PBEsol on r²SCAN geometries gives Ru impurity in CuAl2 (I4/mcm) (rich limits set by the pure elements or spontaneous vacancies, ignoring other compounds) (remark: the same calculation in r2SCAN missed its lab check; this route is in doubt) a Cu-rich equilibrium activation enthalpy of diffusion via V_Al, with its most stable site as the zero of energy of 2.89 eV and an equilibrium Ea for Al-vacancy-assisted diffusion from the ground-state site, Al-rich of 3.93 eV. transition-state theory on RPBE with r²SCAN+rVV10's prefactor predicts that a stepped Mo(110) surface with a single Ru adatom at a close-packed step (remark: the same calculation in r2SCAN+rVV10 missed its lab check on barriers) has an on-terrace surface-diffusion hopping rate per path at 25 °C of 0.47 s⁻¹, an on-terrace surface-diffusion hopping rate per path at 100 °C of 160 s⁻¹, an on-terrace surface-diffusion hopping rate per path at 250 °C of 130000 s⁻¹ and an on-terrace surface-diffusion hopping rate per path at 400 °C of 5.1e+06 s⁻¹. r2SCAN meta-GGA gives an In atom (bonded to 5 O; to 6 O without the defect; 2.61 Å from the defect) at an O vacancy holding one H (charge -1; as H on metal; the missing O was bonded to 2 In, 1 Ga and 1 Zn; nearest metals Zn at 2.1 Å, Ga at 2.2 Å, In at 2.6 Å, Ga at 3.2 Å and In at 3.2 Å) in low-density non-crystalline InGaZnO4 (mass density 4.75 g/cm³) (remark: not checked against measurements; a learned potential made the glass; it may ionize in a larger cell; metals trap two of the electrons, and in HSE06 such forms are almost never as stable as charge +1; includes a lasting rearrangement of the glass; without the cell's charged background, about 0.2 eV higher per unit of positive charge; with the core hole its sign may differ) an initial-state In 1s core-level binding energy shift relative to the In average in the defect-free film of 0.01 eV and a defect-induced initial-state shift in the In 1s binding energy of the same atom of 0.22 eV. rev-vdW-DF2 gives SiF2CH3 adsorbed on Si-terminated NbSi2(10-12) a d_min(Si_ads-Si_surf) of 2.37 angstrom, an intramolecular C–H bond length of the adsorbed species of 1.10 angstrom, an intramolecular C–Si bond length of the adsorbed species of 1.85 angstrom and a maximum Si-F bond length within the adsorbate of 1.62 angstrom.